gas-phase dissociative electron attachment e⁻ + RhCp(C2H4)(CO) → Rh(C2H4)(CO) + Cp⁻ | r²SCAN-D4//ωB97X-D3(BJ) (remark: not checked against measurements) | thermodynamic threshold (T = 0 K): 1.90 eV
gas-phase dissociative electron attachment e⁻ + InMe2(OCH2CF3) → InMe2⁻ + OCH2CF3 | ωB97M-V//ωB97X-D3(BJ) (remark: not checked against measurements) | thermodynamic threshold (T = 0 K): 2.49 eV
ionizing collision of an electron with a free TaHF2 molecule producing TaF2 + H⁺ + 2e | PBE0-D3(BJ)//ωB97X-D3(BJ) (remark: not checked against measurements; a ground state's spin is unsure) | thermodynamic threshold (T = 0 K): 16.70 eV
gas-phase ion-pair formation e⁻ + SiHMe2 → SiMe2⁺ + H⁻ + e⁻ | B2GP-PLYP-D3(BJ)//ωB97X-D3(BJ) (remark: not checked against measurements) | thermodynamic threshold (T = 0 K): 9.94 eV
gas-phase ion-pair formation e⁻ + TeH(vinyl) → Te(vinyl)⁺ + H⁻ + e⁻ | r²SCAN-D4//ωB97X-D3(BJ) (remark: not checked against measurements) | thermodynamic threshold (T = 0 K): 10.09 eV
gas-phase dissociative electron attachment e⁻ + Et2S → CH3CH2S⁻ + C2H5, parent molecule: diethyl sulfide | PBE0-D3(BJ)//ωB97X-D3(BJ) (remark: not checked against measurements) | thermodynamic threshold (T = 0 K): 1.17 eV
Cl-atom loss on electron ionization of gaseous TaCl3(NH2) (products: TaCl2(NH2)⁺ + Cl + 2 e⁻) | r²SCAN-D4//ωB97X-D3(BJ) (remark: not checked against measurements) | thermodynamic threshold (T = 0 K): 11.34 eV
the gas-phase dissociative electron attachment e⁻ + YCl3(OH2) → YCl2(OH2)⁻ (as loosely held pieces) + Cl | ωB97M-V//ωB97X-D3(BJ) (remark: not checked against measurements) | thermodynamic threshold (T = 0 K): 4.66 eV
reaction IrOI2(g) + e⁻ → IrOI(g) + I⁻(g) | CCSD(T)//ωB97X-D3(BJ) (remark: not checked against measurements; some of this molecule's thresholds have a large triples correction; a ground state's spin is unsure) | thermodynamic threshold (T = 0 K): -0.77 eV
the gas-phase ion-pair formation e⁻ + CH2BrI → CH2I⁺ + Br⁻ + e⁻ | CCSD(T)//ωB97X-D3(BJ) (remark: not checked against measurements) | thermodynamic threshold (T = 0 K): 7.70 eV
gas-phase dissociative ionization e⁻ + styrene → Ph + C2H3⁺ + 2 e⁻ | ωB97M-V//ωB97X-D3(BJ) | thermodynamic threshold (T = 0 K): 13.40 eV
formation of the SnCl⁺/F⁻ ion pair in electron collisions with free SnFCl molecules | PBE0-D3(BJ)//ωB97X-D3(BJ) (remark: not checked against measurements) | thermodynamic threshold (T = 0 K): 8.93 eV
gas-phase ion-pair formation e⁻ + Mo(CO)5(PMe3) → Mo(CO)5⁻ + PMe3⁺ + e⁻ | B2GP-PLYP-D3(BJ)//ωB97X-D3(BJ) (remark: not checked against measurements) | thermodynamic threshold (T = 0 K): 7.98 eV
dissociative electron ionisation of isolated IrBr(CO) (products: IrBr, CO⁺, 2 e⁻) | r²SCAN-D4//ωB97X-D3(BJ) (remark: not checked against measurements) | thermodynamic threshold (T = 0 K): 16.73 eV
the gas-phase dissociative electron attachment e⁻ + Ge(NMe2)4 → Ge(NMe2)3⁻ + NMe2 | B2GP-PLYP-D3(BJ)//ωB97X-D3(BJ) (remark: not checked against measurements) | thermodynamic threshold (T = 0 K): 1.40 eV
ionizing collision of an electron with a free TaOF molecule producing TaO + F⁺ + 2e | r²SCAN-D4//ωB97X-D3(BJ) (remark: not checked against measurements) | thermodynamic threshold (T = 0 K): 23.68 eV
the gas-phase dissociative ionization e⁻ + Si(CH2SiMe3)Cl3 → SiCl3⁺ + CH2SiMe3 + 2 e⁻ | ωB97M-V//ωB97X-D3(BJ) (remark: not checked against measurements) | thermodynamic threshold (T = 0 K): 11.90 eV
reaction SnH2I(g) + e⁻ → SnH2(g) + I⁻(g) | r²SCAN-D4//ωB97X-D3(BJ) (remark: not checked against measurements) | thermodynamic threshold (T = 0 K): -1.08 eV
the gas-phase ion-pair formation e⁻ + IrCp(CO) → IrCp⁻ + CO⁺ + e⁻ | PBE0-D3(BJ)//ωB97X-D3(BJ) (remark: not checked against measurements; a ground state's spin is unsure) | thermodynamic threshold (T = 0 K): 15.99 eV
gas-phase dissociative electron attachment e⁻ + Nb(NtBu)(NEt2)2 → Nb(NtBu)(NEt2) + NEt2⁻ | PBE0-D3(BJ)//ωB97X-D3(BJ) (remark: not checked against measurements; a ground state's spin is unsure) | thermodynamic threshold (T = 0 K): 3.19 eV
gas-phase dissociative ionization e⁻ + HfF(NMe2)3 → Hf(NMe2)3 + F⁺ + 2 e⁻ | ωB97M-V//ωB97X-D3(BJ) (remark: not checked against measurements) | thermodynamic threshold (T = 0 K): 24.57 eV
the gas-phase ion-pair formation e⁻ + SbHF → SbF⁺ + H⁻ + e⁻ | CCSD(T)//ωB97X-D3(BJ) (remark: not checked against measurements) | thermodynamic threshold (T = 0 K): 10.40 eV
the gas-phase dissociative ionization e⁻ + V(NEtMe) → V⁺ + NEtMe + 2 e⁻ | PBE0-D3(BJ)//ωB97X-D3(BJ) (remark: not checked against measurements) | thermodynamic threshold (T = 0 K): 9.64 eV
gas-phase ion-pair formation e⁻ + tmeda → (CH3)2NCHCH2N(CH3)2⁺ + H⁻ + e⁻, parent molecule: tetramethylethylenediamine | CCSD(T)//ωB97X-D3(BJ) (remark: not checked against measurements) | thermodynamic threshold (T = 0 K): 8.18 eV